* indium zinc oxide (amorphous, 1 In per 5 Zn), Zn atom (bonded to 3 O and 1 H; to 4 O without the defect; 1.84 Å from the defect) at an O vacancy holding one H (charge +1; as H on metal; the missing O was bonded to 1 In and 3 Zn; nearest metals Zn at 1.9 Å, Zn at 2.0 Å, In at 2.4 Å, Zn at 2.8 Å and Zn at 3.1 Å): LAK on r2SCAN geometries (remark: such values missed their lab check; a learned potential made the glass; the sign means little, as η is near 1) QCC C_Q for Zn-67 -28.2 MHz
* amorphous In-Ga-Zn-O (In:Ga:Zn = 3:1:2), Zn atom (bonded to 4 O; 2.79 Å from the defect) at interstitial H (charge -1; as a hydroxyl; nearest metals In at 2.4 Å, In at 2.5 Å, Ga at 2.6 Å, Zn at 2.7 Å and Zn at 2.8 Å): HSE06 on r2SCAN geometries (remark: such values missed their lab check; a learned potential made the glass; metals trap two of the electrons, and in HSE06 such forms are almost never as stable as charge +1) QCC C_Q for Zn-67 -22.4 MHz
* titanium mononitride in Fm-3m, No. 225, step along [010] on the (100) surface, unreconstructed monatomic step, vicinal (301) surface, terrace width 6.3 Å, averaged over N atoms with coordination number 5 (cutoff 2.53 Å): GGA-PBEsol outward relaxation perpendicular to the vicinal surface relative to the bulk-terminated position 0.03 Å, mean bond strain with respect to the bulk crystal -1.3 %
* a-InGaZnO4, 13 O atoms (those within 4 Å of the defect) at an O vacancy (charge 0; the missing O was bonded to 2 Ga and 1 Zn; nearest metals Ga at 1.6 Å, Zn at 1.6 Å, Ga at 1.7 Å, Zn at 3.1 Å and In at 3.3 Å): r²SCAN (remark: not checked against measurements; a learned potential made the glass) average defect-induced change in the initial-state O 1s binding energy of the same atoms 0.07 eV
* bare Mo(110), reaction Co(C5H5)(CO)* → Co(C5H5)* + CO* (further dissociation; following CoCp(CO)2 → Co(C5H5)(CO)* + CO*; the grafted Co is bonded to three Mo of the surface), 1.12 nm² cell: r2SCAN+rVV10 Bader charge of reacting Co (TS) 0.01 e, Bader charge of reacting C (TS) 0.18 e
* α-cristobalite SiO2(101) with 4.9 single silanols per nm², gain peak (mostly the umbrella of CH3 bonded to Si) in the infrared difference spectrum (after less before, reacting groups only, field normal to the surface, 20 cm-1 line width) of the step O-H* + SiMe3Cl → O-SiMe2Cl* + CH4, 1.6 nm² cell: r2SCAN+rVV10 (remark: not checked against measurements; the product may have lower forms) increase in I_IR per cell, reported as one line of the same peak amplitude 11 km/mol
* am-Al2O3 with a surface OH concentration of 7.2 per nm², C atom (bonded to 3 H and Al) of intact adsorbed AlMeCl2, adsorbed at a surface density of 0.90 × 10¹⁴ per cm²: PBEsol ΔSCF on r2SCAN+rVV10 geometries (remark: its lab check passed, but had no case like this; one small patch, and a learned potential made the glass; the surface is metastable, as it has a lower form) C 1s binding energy (referenced to the vacuum level of the adsorbate-free surface, calibrated to one measured line) 288.81 eV
* adsorbed CH2CNHCH2 on Ru(0001): optB88-vdW//rev-vdW-DF2 (remark: the same calculation in rev-vdW-DF2 missed its lab check) formation energy relative to CH4(g), NH3(g) and H2(g) 2.31 eV
* amorphous In-Ga-Zn oxide (In:Ga:Zn = 5:1:6), O atom (bonded to 2 In and 2 Zn; 3.68 Å from the defect) at an O vacancy holding one H (charge -1; as H on metal; the missing O was bonded to 2 In and 2 Zn; nearest metals Zn at 1.9 Å, In at 2.1 Å, In at 2.1 Å, Zn at 2.5 Å and In at 3.2 Å): LAK on r2SCAN geometries (remark: such values missed their lab check; a learned potential made the glass; it may ionize in a larger cell; metals trap two of the electrons, and in HSE06 such forms are almost never as stable as charge +1) ¹⁷O NMR quadrupolar coupling parameter C_Q 2.40 MHz
* β-trisilicon tetranitride, point defect Ti_{Si}, charge -1, spin 1/2, about Cs symmetry, nucleus: Si with 4 N at 1.73 to 1.74 Å, 4.58 Å from the atom with the most spin: PBEsol on HSE06 geometries Voronoi spin population of the atom 0.005 electrons
* organosilicate glass (SiCOH) with one methyl group to three Si (modelled as Si30C10O55H30), reaction Si-O + HF → Si-F + H-O of one molecule with one Si-O bond, at one 1.63 Å bond picked for a low product, with the attacked Si bonded to 3 O and 1 C, and the leaving O to 2 Si at an angle of 151° to the bond: transition-state theory on r2SCAN+rVV10 (remark: not checked against measurements; the glass is a bond-switching model; may be several orders of magnitude too high; no tunnelling or back reaction) log10 of the reaction rate constant k in s⁻¹ at 25 °C, starting from the molecular precursor state beside the bond 0.0, log10 of the number of reactions per bond per second at 25 °C when equilibrated with the gas at 1 bar -5.9
* bare Co(0001), MoO2Cl2 adsorbed on a full inhibitor layer of aniline (bound by aniline → C6H6N* + ½ H2; 2.0 per nm²), 1.47 nm² cell: optB88-vdW//r2SCAN+rVV10 (remark: not checked against measurements; the inhibitors move aside, over an unknown barrier) molecular ΔE_ads (negative for binding) -1.36 eV